First-principles data

La<sub>2</sub>Ni<sub>3</sub>MnGa<sub>4</sub> (P-4m2) / PBEsol / frequency of the lowest Γ-point optical mode (negative values denote imaginary frequencies) 54.48 cm⁻¹
HgScAu (P-62m) / HSE06 / near-Fermi-level density of states (DOS, window half-width ≈ 0.4 eV) 0.546 states/eV per atom / polycrystalline shear modulus in the Voigt-Reuss-Hill approximation 35.18 GPa / VRH Young's modulus 94.48 GPa / c<sub>11</sub> 170.2 GPa / c<sub>12</sub> 96.23 GPa / c<sub>13</sub> 75.32 GPa
LaMn2 (Fd-3m) / r2SCAN (remark: not the ground state) / enthalpy of formation 0.15 eV/atom
MgSn<sub>3</sub>C<sub>4</sub>N<sub>8</sub> (R-3m), on the lattice of MgZn3C4N8 / PBEsol / near-Fermi-level density of states (DOS, window half-width ≈ 0.4 eV) 0.084 states/eV per atom / c<sub>11</sub> 101.7 GPa / c<sub>12</sub> 165.7 GPa / c<sub>13</sub> 223.0 GPa / c<sub>33</sub> 449.7 GPa / c<sub>44</sub> -15.17 GPa
In<sub>3</sub>Ga<sub>2</sub>AlP<sub>6</sub> (Pm), at 3 GPa / PBEsol / average volume per atom 21.8 Å^3/atom
PtCu5Co4 (P3m1) / HSE06 (remark: doubtful: it includes the strain energy of another functional's geometry) / enthalpy of formation 0.02 eV/atom
AuAsSe (P21/m), at 4.5 GPa / HSE06 (remark: doubtful) / near-Fermi-level density of states (DOS, window half-width ≈ 0.2 eV) 0.287 states/eV per atom
ZrTaNb (P3m1) / WC / calculated energy band gap 0.00 eV
Ti<sub>3</sub>Si<sub>4</sub>C<sub>7</sub> (R3m), at 4.5 GPa / r2SCAN / strong-absorption onset (α = 10 μm⁻¹) 1.523 eV / R(589 nm) 33.83 % / n at 589 nm 3.600 / absorption index k at 589 nm 0.775 / n at 193 nm 2.508 / absorption index k at 193 nm 1.472
HfV<sub>2</sub>C<sub>2</sub> (Immm) / r²SCAN-L / enthalpy of formation -0.75 eV/atom
Ti<sub>12</sub>AlSi<sub>5</sub>C<sub>6</sub> (P-62m) / PBEsol / near-Fermi-level density of states (DOS, window half-width ≈ 0.4 eV) 0.370 states/eV per atom
HfZrCr4 (P-3m1) / HSE06 / average volume per atom 14.6 Å^3/atom
YRu2Cd3 (P6/mmm), at 20 GPa / HISS / near-Fermi-level density of states (DOS, window half-width ≈ 0.2 eV) 0.631 states/eV per atom
LaCeMn2Al6 (Fm-3m) / PBEsol / average volume per atom 19.0 Å^3/atom
FePtPd<sub>2</sub> (P3m1), on the lattice of FeCoPd2 / PBEsol / near-Fermi-level density of states (DOS, window half-width ≈ 0.2 eV) 0.969 states/eV per atom / Fermi-surface average of v<sub>F</sub> 3.498 10⁵ m/s / spin polarization around the Fermi energy 14.87 % / maximum local spin moment 2.754 Bohr magnetons
La<sub>4</sub>Fe<sub>4</sub>AlGa (C2) / PBEsol / total magnetic moment per atom 0.32 μ_B/atom